We ran r2SCAN on the (210) surface plane of vanadium cobalt phosphide (VCoP) in Pnma, no. 62 (remark: on (210), N next to V, H to Co and V) and found that its energy barrier for NH₃ dissociation from the molecularly adsorbed state (r²SCAN) is 1.11 eV, its energy of dissociatively adsorbed NH₃ with adjacent fragments, using the r²SCAN functional is -1.36 eV and its energy of the NH₃ dissociation transition state with the r2SCAN functional is -0.051 eV. We ran r2SCAN on the (100) surface plane of NaCu₂Ga₃ intermetallic in Cmcm, no. 63 (remark: on the NaGa side of (100), N nearest to Na, H to Ga) and found that its energy barrier for NH₃ dissociation from the molecularly adsorbed state (r²SCAN) is 1.34 eV, its dissociative adsorption barrier of gas-phase NH₃ (r2SCAN) is 0.81 eV and its energy of the NH₃ dissociation transition state with the r2SCAN functional is 0.812 eV. We ran r2SCAN on the (101) surface plane of LuCoGa intermetallic in Pnma, no. 62 (remark: on (101), N next to Lu, H to Co and Lu) and found that its energy barrier for NH₃ dissociation from the molecularly adsorbed state (r²SCAN) is 0.76 eV and its energy of the NH₃ dissociation transition state with the r2SCAN functional is -0.36 eV. We ran r2SCAN on the (01-12) ordered TbSe₀.₅S₀.₅ surface in R3m, no. 160 (remark: on the Tb side of (01−12), next to Tb) and found that its energy barrier for NH₃ dissociation from the molecularly adsorbed state (r²SCAN) is 0.55 eV, its energy of dissociatively adsorbed NH₃ with adjacent fragments, using the r²SCAN functional is -2.90 eV and its energy of the NH₃ dissociation transition state with the r2SCAN functional is -0.467 eV. When the (103) PS₂Sc₃ surface in Immm, no. 71 is calculated with r2SCAN (remark: on (103), N next to Sc, H to P and Sc), the energy barrier for NH₃ dissociation from the molecularly adsorbed state (r²SCAN) is 1.35 eV, the dissociative adsorption barrier of gas-phase NH₃ (r2SCAN) is 0.47 eV, the energy of dissociatively adsorbed NH₃ with adjacent fragments, using the r²SCAN functional is 0.45 eV and the energy of the NH₃ dissociation transition state with the r2SCAN functional is 0.468 eV. When the (0001) surface plane of chromium tantalum sulfide (CrTa₃S₆) in P6₃22, no. 182 is calculated with r2SCAN (remark: on (0001), N next to Cr, H to S), the energy barrier for NH₃ dissociation from the molecularly adsorbed state (r²SCAN) is 1.46 eV, the dissociative adsorption barrier of gas-phase NH₃ (r2SCAN) is 0.04 eV, the energy of dissociatively adsorbed NH₃ with adjacent fragments, using the r²SCAN functional is -0.11 eV and the energy of the NH₃ dissociation transition state with the r2SCAN functional is 0.042 eV. When the (100) surface of Sc3S4 in I4/mmm is calculated with r2SCAN (remark: on (100), N next to Sc, H to S), the energy barrier for NH₃ dissociation from the molecularly adsorbed state (r²SCAN) is 1.61 eV, the dissociative adsorption barrier of gas-phase NH₃ (r2SCAN) is 0.56 eV, the energy of dissociatively adsorbed NH₃ with adjacent fragments, using the r²SCAN functional is 0.14 eV and the energy of the NH₃ dissociation transition state with the r2SCAN functional is 0.558 eV. When the (001) surface of ZrCo2B2 in I4/mmm is calculated with r2SCAN (remark: on the B side of (001), N next to B, H to B and Co), the energy barrier for NH₃ dissociation from the molecularly adsorbed state (r²SCAN) is 1.01 eV and the energy of the NH₃ dissociation transition state with the r2SCAN functional is -0.3 eV. We ran r2SCAN on the (221) surface plane of Mn₃Ni₅ intermetallic in Cmmm, no. 65 (remark: on (221), N next to Mn, H to Mn and Ni) and found that its energy barrier for NH₃ dissociation from the molecularly adsorbed state (r²SCAN) is 1.09 eV, its dissociative adsorption barrier of gas-phase NH₃ (r2SCAN) is 0.26 eV, its energy of dissociatively adsorbed NH₃ with adjacent fragments, using the r²SCAN functional is -1.34 eV and its energy of the NH₃ dissociation transition state with the r2SCAN functional is 0.26 eV. When the (10-11) surface plane of Zr₂TaFe₈Al intermetallic in R3m, no. 160 is calculated with r2SCAN (remark: on the Fe3Al side of (10−11), N next to Fe and Zr, H to Fe), the energy barrier for NH₃ dissociation from the molecularly adsorbed state (r²SCAN) is 0.67 eV and the energy of the NH₃ dissociation transition state with the r2SCAN functional is -0.345 eV. We ran r2SCAN on the (010) Dy₂SbSe surface in Pmmn, no. 59 (remark: on (010), N next to Dy, H to Dy and Sb) and found that its energy barrier for NH₃ dissociation from the molecularly adsorbed state (r²SCAN) is 1.58 eV, its dissociative adsorption barrier of gas-phase NH₃ (r2SCAN) is 0.54 eV and its energy of the NH₃ dissociation transition state with the r2SCAN functional is 0.544 eV. We ran r2SCAN on the (102) surface plane of LaZn₄Ga₃ intermetallic in P4/mmm, no. 123 (remark: on (102), N next to La, H to Ga and La) and found that its energy barrier for NH₃ dissociation from the molecularly adsorbed state (r²SCAN) is 1.30 eV, its dissociative adsorption barrier of gas-phase NH₃ (r2SCAN) is 0.42 eV and its energy of the NH₃ dissociation transition state with the r2SCAN functional is 0.42 eV. When the (510) surface of TiTa2Nb2 in C2/m is calculated with r2SCAN (remark: on (510), N next to Ti, H to Nb and Ti), the energy barrier for NH₃ dissociation from the molecularly adsorbed state (r²SCAN) is 0.41 eV and the energy of the NH₃ dissociation transition state with the r2SCAN functional is -0.634 eV. When the (0001) C₂SiZr₄ surface in P6₃/mmc, no. 194 is calculated with r2SCAN (remark: on (0001), next to Zr), the energy barrier for NH₃ dissociation from the molecularly adsorbed state (r²SCAN) is 0.20 eV, the energy of the NH₃ dissociation transition state with the r2SCAN functional is -0.732 eV and the energy of dissociatively adsorbed NH₃ with adjacent fragments, using the r²SCAN functional is -3.52 eV. When the (001) LaSbTe surface in P4/nmm, no. 129 is calculated with r2SCAN (remark: on (001), N next to La, H to Te), the energy barrier for NH₃ dissociation from the molecularly adsorbed state (r²SCAN) is 2.43 eV, the dissociative adsorption barrier of gas-phase NH₃ (r2SCAN) is 1.55 eV, the energy of dissociatively adsorbed NH₃ with adjacent fragments, using the r²SCAN functional is 1.44 eV and the energy of the NH₃ dissociation transition state with the r2SCAN functional is 1.546 eV. When the (001) surface plane of ThPb intermetallic in I4₁/amd, no. 141 is calculated with r2SCAN (remark: on (001), next to Th), the energy barrier for NH₃ dissociation from the molecularly adsorbed state (r²SCAN) is 1.01 eV, the dissociative adsorption barrier of gas-phase NH₃ (r2SCAN) is 0.06 eV, the energy of dissociatively adsorbed NH₃ with adjacent fragments, using the r²SCAN functional is -1.58 eV and the energy of the NH₃ dissociation transition state with the r2SCAN functional is 0.056 eV. When the (100) surface plane of europium mercury oxide (Eu₃HgO) in Pm-3m, no. 221 is calculated with r2SCAN (remark: on the Eu2O side of (100), next to Eu), the energy barrier for NH₃ dissociation from the molecularly adsorbed state (r²SCAN) is 0.83 eV, the dissociative adsorption barrier of gas-phase NH₃ (r2SCAN) is 0.28 eV, the energy of dissociatively adsorbed NH₃ with adjacent fragments, using the r²SCAN functional is -1.67 eV and the energy of the NH₃ dissociation transition state with the r2SCAN functional is 0.277 eV. We ran r2SCAN on the (100) surface plane of molybdenum iron nickel nitride (Mo₆Fe₃NiN₂) in P2₁, no. 4 (remark: on (100), next to Mo) and found that its energy barrier for NH₃ dissociation from the molecularly adsorbed state (r²SCAN) is 0.20 eV and its energy of the NH₃ dissociation transition state with the r2SCAN functional is -1.044 eV. We ran r2SCAN on the (210) surface plane of titanium copper silicide (TiCuSi) in Pnma, no. 62 (remark: on (210), N next to Ti, H to Si and Ti) and found that its energy barrier for NH₃ dissociation from the molecularly adsorbed state (r²SCAN) is 1.24 eV and its energy of the NH₃ dissociation transition state with the r2SCAN functional is -0.076 eV. When the (110) surface plane of MnFeSn₄ intermetallic in I422, no. 97 is calculated with r2SCAN (remark: on the first side of (110), N next to Fe and Mn, H to Fe), the energy barrier for NH₃ dissociation from the molecularly adsorbed state (r²SCAN) is 1.15 eV, the dissociative adsorption barrier of gas-phase NH₃ (r2SCAN) is 0.88 eV and the energy of the NH₃ dissociation transition state with the r2SCAN functional is 0.881 eV. We ran r2SCAN on the (100) surface plane of scandium zirconium oxide (Sc₃ZrO) in Cm, no. 8 (remark: on the O side of (100), next to Sc) and found that its energy barrier for NH₃ dissociation from the molecularly adsorbed state (r²SCAN) is 0.37 eV, its energy of dissociatively adsorbed NH₃ with adjacent fragments, using the r²SCAN functional is -2.96 eV and its energy of the NH₃ dissociation transition state with the r2SCAN functional is -0.679 eV. When the (010) surface of Zr6ZnIn5 in Cmmm is calculated with r2SCAN (remark: on (010), next to Zr), the energy barrier for NH₃ dissociation from the molecularly adsorbed state (r²SCAN) is 1.24 eV, the dissociative adsorption barrier of gas-phase NH₃ (r2SCAN) is 0.03 eV, the energy of dissociatively adsorbed NH₃ with adjacent fragments, using the r²SCAN functional is -1.32 eV and the energy of the NH₃ dissociation transition state with the r2SCAN functional is 0.026 eV. We ran r2SCAN on the (201) ordered Hf₀.₂₅Ti₀.₇₅N surface in Cmmm, no. 65 (remark: on (201), N next to Hf, H to Hf and N) and found that its energy barrier for NH₃ dissociation from the molecularly adsorbed state (r²SCAN) is 0.75 eV and its energy of the NH₃ dissociation transition state with the r2SCAN functional is -0.175 eV. When the (10-10) surface plane of scandium indium telluride (Sc₂InTe) in P6₃/mmc, no. 194 is calculated with r2SCAN (remark: on (10−10), next to Sc), the energy barrier for NH₃ dissociation from the molecularly adsorbed state (r²SCAN) is 0.99 eV and the energy of the NH₃ dissociation transition state with the r2SCAN functional is -0.15 eV.